r2SCAN+rVV10 gives the SnS-type GeS monolayer (biaxial strain ε = -2%, uniform polarization switching, fixed cell) (remark: not checked against measurements; the gap closes away from the polar form, so it's sensitive to the k-mesh) a polarization switching barrier of 548.40 meV per 4-atom cell.